DFT results

crystal & symmetry & system & theory & result & lab value \\
\hline
MoTaO$_4$(11$\bar{1}$) surface & #13 & - & DFT-r2SCAN & r2SCAN molecular adsorption energy of H$_2$ -0.43 eV & - \\
Pd4VMo7N6 & P-6m2 & (0001) surface & DFT-r2SCAN & surface energy per unit area 1.48 J/m^2 & - \\
Hf$_2$Pa$_3$Y$_3$O$_{16}$ & #21 & - & DFT-r2SCAN & magnetization M 0.00 μ_B/atom & - \\
Re$_2$La$_2$O(100) surface & #227 & - & DFT-r2SCAN & surface energy per unit area 1.29 J/m^2 & - \\
Ti4Fe3Cd2 & I4/mmm & - & DFT-r2SCAN & formation energy per atom -0.14 eV/atom & - \\
Sn$_2$Rh$_2$Mg(0001) surface & #164 & - & DFT-r2SCAN & WF 4.69 eV & - \\
CaO & #194 & - & GW (G0W0 from r2SCAN) & calculated E$_{gap}$ 6.10 eV & CaO (Fm-3m): band gap 6.9 eV (direct, optical) \\
Si$_2$Se$_3$S & #4 & - & r2SCAN+rVV10 & magnetization M 0.00 μ_B/atom & - \\
Al$_3$Sr$_3$Ge$_2$SbO$_{14}$ & #150 & - & DFT-r2SCAN & magnetization M 0.00 μ_B/atom & - \\
luzonite-type AlGa$_3$As$_4$ & - & - & r2SCAN+rVV10 & calculated density 4.93 g cm⁻³; energy relative to the most stable decomposition products 3 meV per atom; E$_{coh}$ 3.61 eV/atom & - \\
ThLa & #123 & - & DFT-r2SCAN & atomic volume 33.6 Å³ per atom & - \\
Li$_2$SiB$_3$ & #166 & - & DFT-HSE06 & calculated smallest direct gap 2.15 eV & - \\
Y2V2O7 & Fd-3m & - & DFT-r2SCAN & calculated density 5.21 g cm⁻³; energy relative to the most stable decomposition products 49 meV per atom; E$_{coh}$ 6.65 eV/atom; electronic DOS g(E$_F$) 0.09 per eV per atom & - \\
Be$_5$Cu$_{12}$CaGe$_6$Se$_{24}$ & #5 & - & DFT-HSE06 & magnetization M 0.00 μ_B/atom & - \\
15R-ZnS & #160 & - & HSE06+D3 & magnetization M 0.00 μ_B/atom & - \\
MgTlLi$_2$SbSe$_4$(21$\bar{3}$0) surface & #186 & - & r2SCAN+rVV10 & surface energy per unit area 0.49 J/m^2 & - \\
Zn$_2$CdMgTe$_4$(102) surface & #121 & - & DFT-r2SCAN & ionisation energy 5.62 eV & - \\
spinel Al$_5$CuS$_8$ & - & - & derived from HSE06, and from the study of doping limits (r2SCAN+rVV10, against HSE06's band edges) & width of the Fermi-level window between the doping limits 1.69 eV & - \\
Dy$_{31}$SbO$_{48}$ & #146 & - & DFT-r2SCAN & elastic shear modulus 65 GPa; modulus of elasticity 171 GPa & - \\
Ca5ZnO6 & C2/m & - & DFT-HSE06 & calculated smallest direct gap 5.15 eV & - \\
Mo$_5$Cu$_4$O$_{17}$(001) surface & #2 & - & DFT-r2SCAN & surface energy per unit area 0.42 J/m^2 & - \\
Ga$_2$CuMg(021) surface & #63 & - & DFT-r2SCAN & surface energy per unit area 0.97 J/m^2 & - \\
SbS2 & C2/m & - & DD-r2SCANH with spin-orbit coupling & calculated E$_{gap}$ 1.72 eV & - \\
TiHf$_2$O$_6$(011) surface & #14 & - & DFT-r2SCAN & surface energy per unit area 1.43 J/m^2 & - \\